Calculated properties

compound & case & theory & remark & result \\
\hline
O vacancy near the amorphous HfO2/amorphous SiO2 interface & layer: amorphous HfO2, distance from interface 1: 5.5 Å, bonded atoms: 3 Hf & r2SCAN & one site in one model; a lower structure may be missing; the same calculation in HSE06 missed its lab check & thermodynamic charge-state transition energy (+2/+1) measured from the valence band top of amorphous HfO2 2.92 eV \\
hydrogen interstitial close to the amorphous HfO2/amorphous Al2O3 interface & 0.8 Å from interface 2 in a-Al2O3, bonded to 1 O for q = +1 and to 2 Hf for q = -1 & TASK & one site in one model; a metastable level in HSE06; the H stays a proton, with its electrons on the stack's own atoms; a charge may be bound only by the small cell; its depth differs with its charge; the same calculation in HSE06 missed its lab check & thermodynamic charge-state transition energy (+1/0) measured from the valence band top of amorphous HfO2 4.69 eV \\